When a single Ti adatom on Ir(111) under 1.5% of biaxial compression is calculated with r2SCAN+rVV10 (remark: this method missed its lab check on metal adatoms), the adsorption energy from the free atom (negative if bound) is -6.306 eV.
When F/V(110) (single adatom) is calculated with PBEsol (remark: not checked against measurements), the adsorption energy from the free atom (negative if bound) is -6.252 eV.
When a single Cu adatom on two layers of pseudomorphic Mo on Ru(0001) is calculated with RPBE (remark: the same calculation in r2SCAN+rVV10 missed its lab check on metal adatoms; a lower site may have been missed; the adatom is partly embedded, or the surface buckles under it; probably depends on the cell's size; the added element's arrangement is assumed), the adsorption energy from the free atom (negative if bound) is -2.981 eV.
When a single Pt adatom on 1L-MoTe₂ is calculated with rev-vdW-DF2 (remark: the same calculation in r2SCAN+rVV10 missed its lab check on metal adatoms), the adsorption energy from the free atom (negative if bound) is -3.510 eV.
We ran HSE06+D3(BJ)//r2SCAN+rVV10 on a single Al adatom on monolayer 1T-HfSe2 (remark: the same calculation in r2SCAN+rVV10 missed its lab check on metal adatoms; the program warned about an electronic state; may depend on the cell and k-mesh) and found that its adsorption energy from the free atom (negative if bound) is -2.378 eV.
We ran RPBE on a lone Ti ad-atom on Al(110) (remark: the same calculation in r2SCAN+rVV10 missed its lab check on metal adatoms; the adatom is metastable, as it's lower once it enters or rearranges the surface) and found that its adsorption energy from the free atom (negative if bound) is -4.129 eV.
We ran r2SCAN+rVV10 on a lone Os ad-atom on Zn(0001) (remark: this method missed its lab check on metal adatoms; the adatom is partly embedded, or the surface buckles under it) and found that its adsorption energy from the free atom (negative if bound) is -4.585 eV.
We ran RPBE on a single Ta adatom on W(110) under 3% of biaxial tension (remark: the same calculation in r2SCAN+rVV10 missed its lab check on metal adatoms) and found that its adsorption energy from the free atom (negative if bound) is -6.920 eV.
We ran r2SCAN+rVV10 on a single Rh adatom on two layers of pseudomorphic Rh on Cu(111) (remark: this method missed its lab check on metal adatoms; the adatom is partly embedded, or the surface buckles under it; the slab's magnetism may be an artefact; the added element's arrangement is assumed) and found that its adsorption energy from the free atom (negative if bound) is -5.495 eV.
When a lone Ti adatom on 1.5% biaxially compressed Ag(111) is calculated with PBEsol (remark: the same calculation in r2SCAN+rVV10 missed its lab check on metal adatoms), the adsorption energy from the free atom (negative if bound) is -3.063 eV.
We ran PBEsol on a single adatom of W on Ta(110) with one quarter of its top-layer sites taken by Zr (remark: the same calculation in r2SCAN+rVV10 missed its lab check on metal adatoms; the added element's arrangement is assumed) and found that its adsorption energy from the free atom (negative if bound) is -7.339 eV.
We ran RPBE on a lone W adatom on 3% biaxially compressed Au(111) (remark: the same calculation in r2SCAN+rVV10 missed its lab check on metal adatoms; the adatom is metastable, as it's lower once it enters or rearranges the surface) and found that its adsorption energy from the free atom (negative if bound) is -2.689 eV.
We ran r2SCAN+rVV10 on an isolated Ag adatom on single-layer hexagonal BN (remark: this method missed its lab check on metal adatoms) and found that its adsorption energy from the free atom (negative if bound) is -0.294 eV.
When one Mn adatom on strained Ti(0001) (εxx = εyy = +3%) is calculated with PBEsol (remark: the same calculation in r2SCAN+rVV10 missed its lab check on metal adatoms; functionals disagree on its spin), the adsorption energy from the free atom (negative if bound) is -3.652 eV.
When a lone N ad-atom on Rh(100) is calculated with RPBE (remark: not checked against measurements), the adsorption energy from the free atom (negative if bound) is -5.175 eV.
When a single Bi adatom on Ni(100) is calculated with r2SCAN+rVV10 (remark: this method missed its lab check on metal adatoms), the adsorption energy from the free atom (negative if bound) is -4.300 eV.